Simulation summary

Q: What does r2SCAN+U give for PbCo2(HPO4)(PO4)(OH)·H2O (No. 11)?
A: The D_calc is 4.78 g/cm3.

Task: estimate the r2SCAN meta-GGA result for V4GaN2S (No. 187).
Answer: D_calc 5.82 g/cm3

Q: What does r2SCAN meta-GGA give for the La-Mn-Pt-Sn compound La2MnPt4Sn3 (No. 115)?
A: The D_calc is 11 g/cm3.

Task: estimate the r2SCAN meta-GGA result for Cu2La2O2TeSe (No. 99).
Answer: D_calc 6.92 g/cm3

Task: estimate the r2SCAN+U result for VBF5 (No. 15).
Answer: D_calc 2.83 g/cm3

Q: What does r2SCAN meta-GGA give for the scandium iron phosphide Sc6FeP2 (No. 26)?
A: The D_calc is 3.75 g/cm3.

Task: estimate the r2SCAN meta-GGA result for the V-Co-Pt compound V2Co3Pt4 (No. 12).
Answer: D_calc 14.6 g/cm3

Task: estimate the r2SCAN meta-GGA result for the erbium platinum silicide ErPt2Si2 (No. 139) (remark: elastically unstable).
Answer: D_calc 12.1 g/cm3

Q: What does r2SCAN meta-GGA give for the Hf-Fe-Co-In compound HfFeCoIn (No. 216)?
A: The D_calc is 10.9 g/cm3.

Q: What does r2SCAN meta-GGA give for the cobalt tin boride Co21Sn2B6 (No. 225)?
A: The D_calc is 8.80 g/cm3.

Task: estimate the r2SCAN+rVV10 result for the silver indium hafnium telluride Ag3InHfTe4 (No. 215) (remark: elastically unstable).
Answer: D_calc 6.13 g/cm3

Q: What does r2SCAN meta-GGA give for the La-Co-Ru-Al compound La2CoRuAl6 (No. 225)?
A: The D_calc is 5.01 g/cm3.

Q: What does r2SCAN meta-GGA give for the Ca-Mg-Ga compound Ca4MgGa (No. 15)?
A: The D_calc is 2.06 g/cm3.

Task: estimate the r2SCAN+rVV10 result for lithium astatide (No. 186).
Answer: D_calc 5.09 g/cm3

Q: What does r2SCAN meta-GGA give for NiCaOTe (No. 11)?
A: The D_calc is 5.45 g/cm3.

Task: estimate the r2SCAN meta-GGA result for Ba3Ti3O6(BO3)2 (P-62m).
Answer: D_calc 4.99 g/cm3

Q: What does r2SCAN meta-GGA give for the Ca-Mg-Ga compound CaMgGa (No. 189)?
A: The D_calc is 3.06 g/cm3.

Q: What does r2SCAN meta-GGA give for silicon(IV) oxide (No. 72)?
A: The D_calc is 2.57 g/cm3.
Experimentally, SiO2 (tridymite, orthorhombic) has a density of 2.27 g/cm³.

Task: estimate the r2SCAN+U result for barium cobaltate (No. 63).
Answer: D_calc 5.36 g/cm3
Experimentally, BaCoO3 (BaNiO3 type, P63/mmc) has a density of 6.1 g/cm³.

Task: estimate the r2SCAN+U result for tavorite-type NaFeSO4F.
Answer: D_calc 3.36 g/cm3

Q: What does r2SCAN+U+rVV10 give for the silver manganese chloride Ag3MnCl7 (No. 8)?
A: The D_calc is 3.90 g/cm3.

Q: What does r2SCAN meta-GGA give for lawsonite (CaAl2Si2O7(OH)2·H2O) (No. 63)?
A: The D_calc is 3.09 g/cm3.
Experiment gives CaAl2Si2O7(OH)2·H2O (Cmcm) a density of 3.09 g/cm³ (lawsonite, given as specific gravity).

Q: What does r2SCAN+rVV10 give for the indium tantalum sulfide InTaS2 (No. 194)?
A: The D_calc is 7.44 g/cm3.

Q: What does r2SCAN meta-GGA give for the Ba-Pd compound Ba5Pd3 (No. 12)?
A: The D_calc is 5.67 g/cm3.

Q: What does r2SCAN meta-GGA give for LaNi2As2 (I4/mmm)?
A: The D_calc is 7.80 g/cm3.

Task: estimate the r2SCAN meta-GGA result for SrNiRhGe2 (I-4m2).
Answer: D_calc 7.08 g/cm3

Q: What does r2SCAN meta-GGA give for the vanadium chromium germanide VCrGe (No. 62)?
A: The D_calc is 6.85 g/cm3.

Task: estimate the r2SCAN+rVV10 result for C2H7N (No. 14) (remark: elastically unstable).
Answer: D_calc 1.05 g/cm3

Q: What does r2SCAN meta-GGA give for ZnZr4C2Sb (No. 187)?
A: The D_calc is 6.83 g/cm3.

Task: estimate the r2SCAN meta-GGA result for the Ti-Ni compound Ti3Ni2 (No. 47).
Answer: D_calc 6.15 g/cm3

Task: estimate the r2SCAN meta-GGA result for the Sr-Rh-Cu-Sn compound Sr2RhCu3Sn4 (No. 115).
Answer: D_calc 7.06 g/cm3

Q: What does r2SCAN+U give for Rb2NaTiF6 (Immm)?
A: The D_calc is 3.84 g/cm3.